Simulation summary

Formula  Symmetry  Method  Remark  Result
monoclinic tetraarsenic pentasulfide  P2$_1$/m, #11  r²SCAN+rVV10  -  C46 0.9 GPa
Mn$_3$RhN antiperovskite  -  r2SCAN meta-GGA  -  unscreened Drude ħω_p 3.38 eV; lowest plasmon energy 18.39 eV; fraction of incident sunlight absorbed by an opaque specimen 43 %; visible light transmittance of a 10 nm film 24 %; average interband ε₂ between 800 and 2500 nm 35
EuCrF5  P21/c  r²SCAN+U  -  DOS at the Fermi level 0.68 per eV per atom
tetragonal LuPt$_2$Si$_2$  I4/mmm, #139  r2SCAN meta-GGA  elastically unstable  C11 206 GPa; C12 92.3 GPa; C13 160 GPa; C33 273 GPa; C44 64.9 GPa; C66 -27.3 GPa